DFT results

formula; symmetry; theory; volume [Å³/atom]
monoclinic Ag₂Au₄Ga₃Al₃O₁₂; P2/m; hybrid DFT (HSE06); 11.6
Mg3In2AlP3Se2S; Pmn21; r2SCAN+rVV10; 24.2